Simulation summary

crystal	symmetry	case	functional	remark	maximum zone-center phonon frequency (no LO-TO splitting) [cm^-1]
ordered Rb0.5K0.5Cl	P4/mmm, no. 123	uniaxially strained by +0.5% along [100]	r²SCAN	without LO-TO splitting	148
HfPtS4	P2/m, no. 10	(100) in-plane biaxial strain of -1.2%	PBE+D3(BJ)	without LO-TO splitting	351
ordered Cd0.5Hg0.5S0.5Se0.5	P3m1, no. 156	-	PET-OMat-S (machine-learned potential)	without LO-TO splitting	241
Se2MoO9	P-3m1, no. 164	-	PET-OMat-S (machine-learned potential)	without LO-TO splitting	863
CaGa2As2	R-3m, no. 166	uniaxially strained by +2% along [11-20]	PET-OMAD-S (machine-learned potential)	without LO-TO splitting	270
AlB3N4	Imm2	at 3 GPa	PET-MAD-S 1.6+D3(BJ) (machine-learned potential)	without LO-TO splitting	1555
Ti2PdCu	Pmm2	-	MACE-MPA-0 (machine-learned potential)	without LO-TO splitting	232
Pb2TiSnO6	Fm-3m, no. 225	-	MACE-MPA-0 (machine-learned potential)	without LO-TO splitting	746